We ran DFT-HSE06 on interstitial H near the interface of orthorhombic Hf0.5Zr0.5O2(100) on amorphous Al2O3 (6.5 Å into the orthorhombic Hf0.5Zr0.5O2 from interface 1, bonded to 1 O at charge +1, bonded to 1 Hf + 1 Zr at charge -1) (remark: one site in one model; a metastable level; the H stays a proton, with its electrons on the stack's own atoms; its depth differs with its charge; this method missed its lab check; includes rebonding) and found that its vertical -1→0 CTL above the VBM of o-Hf0.5Zr0.5O2 is 0.52 eV, its relaxation energy after the vertical transition from charge -1 to 0 is 2.17 eV and its ΔQ between the relaxed geometries of charge states 0 and -1 is 8.8 amu^½ Å.